Calculated properties

At the Boltzmann equation in the hybrid HSE06, with Te's mass set to 28.1 level, Sc2SiTe (R-3m) (temperature: 300, mass of: Te, mass: 28.1) (remark: without scattering by electrons; metallic, and in good metals electrons carry most of the heat; the lattice part leaves out scattering by electrons, so may be too high) shows an orientationally averaged κph at T = 300 K from the BTE with HSE06 force constants and an artificial mass for one element of 18.03 W/m·K, a phonon thermal conductivity κph in the best heat-conducting direction at 300 K from HSE06 Boltzmann transport, with the mass of one atomic species altered of 18.67 W/m·K, a lowest directional κL at 300 K from the HSE06 phonon Boltzmann transport equation with one element's mass modified of 16.77 W/m·K, a lattice thermal conductivity anisotropy ratio κ_max/κ_min at 300 K (BTE, HSE06, one element's mass changed) of 1.11, an average isotopically pure lattice thermal conductivity at 300 K (BTE, HSE06, atomic mass of one element changed) of 18.21 W/m·K and an a-axis lattice thermal conductivity at 300 K (BTE, HSE06, atomic mass of one element modified) of 18.67 W/m·K.